Computed values

Compound, Space group, Functional, Result
Sn2MgSc, P4/mmm, DFT-r2SCAN, energy width ΔE of the hyperbolic window 0.00 eV; avg. Im ε_inter for λ from 800 to 2500 nm 39
Sr3Fe2PtO9, P-3m1, r2SCAN+U, Sr 4d PDOS at EF (states/eV/Sr atom) 0.053; Fe 3d PDOS at EF (states/eV/Fe atom) 0.12; Pt 5d PDOS at EF (states/eV/Pt atom) 1.60; O 2p PDOS at EF (states/eV/O atom) 0.36
TiAg2Cs2Te4, C222, DFT-HSE06, computed energy gap 1.57 eV
NaTl2In3Cl6, C2/m, r2SCAN+rVV10, volume 28.4 Å³/atom
Eu2KI5, P2_1/c, r2SCAN+rVV10, computed energy gap 1.38 eV
ZnSr3Ba6, P2_1/m, DFT-r2SCAN, barium 5p occupation number per atom 6.0; barycentre of the filled part of the Ba 5p band referenced to the Fermi energy -14.68 eV; zinc 3d occupation number per atom 10; barycentre of the filled part of the Zn 3d band referenced to the Fermi energy -7.13 eV
AlZnPd2Sr, I-4m2, DFT-r2SCAN, CIELAB lightness 87; CIE 1976 a* coordinate 1; b* value 15; CIELAB chroma C* 15
SnTeSe4, C2/m, r2SCAN+rVV10 shifted to the HSE06 gap, n(589 nm) at 21° from the a axis 4.04; refractive index n for 589 nm light polarised at 11° to the c axis 3.97; refractive index along the b axis at 589 nm 4.16